formula & symmetry & case & theory & remark & result \\
\hline
Sb2S2Te & I4/mmm, tetragonal & - & PBEsol & doubtful & density of states within about 0.2 eV of the Fermi level 0.148 states/eV per atom \\
HfTe2 & P-3m1, trigonal & - & PBE & - & density of states within about 0.2 eV of the Fermi level 0.301 states/eV per atom; mean Fermi velocity 5.088 10⁵ m/s \\
ZrVN2 & P4/mmm & - & LDA & - & density of states within about 0.2 eV of the Fermi level 0.767 states/eV per atom; mean Fermi velocity 4.367 10⁵ m/s \\
VZrSe2Te2 & Pm, monoclinic & under +2.25% shear between [010] and [001] & PBE+D3(BJ) & - & density of states within about 0.2 eV of the Fermi level 0.521 states/eV per atom; spin polarisation near the Fermi level 56.14 %; largest spin moment on one atom 1.338 μB; energy relative to the unstrained cell 1.178 meV/atom; shear stress 0.696 GPa \\